Simulation summary

| Formula | Symmetry | Method | E_f [eV/atom] |
|---|---|---|---|
| CoNi4Al5 | P4/mmm | r²SCAN | -0.64 |